We ran DFT-PBEsol on La2TmO4I (P4/mmm) and found that its magnetization M is 0.25 μB per atom.
When NiAu2In (P4/mmm) is calculated with DFT-PBEsol, the calculated band gap is 0.00 eV.